First-principles data

an isolated pair of neutral Ru and Sn atoms, lowest electronic state found, relative to the separate atoms
functional: scalar-relativistic CCSD(T)
remark: not checked against measurements; less sure, as one determinant describes the pair poorly
pair potential V(r) at r = 2.2 Å: -2.069 eV

isolated system of two neutral calcium atoms, lowest electronic state found, relative to the separated-atom limit
functional: scalar-relativistic CCSD(T)
remark: not checked against measurements
pair potential V(r) at r = 1.2 Å: 48.02 eV
pair potential V(r) at r = 1.3 Å: 34.76 eV
pair potential V(r) at r = 1.4 Å: 25.44 eV
pair potential V(r) at r = 1.5 Å: 18.77 eV
pair potential V(r) at r = 1.8 Å: 8.406 eV
pair potential V(r) at r = 2 Å: 5.528 eV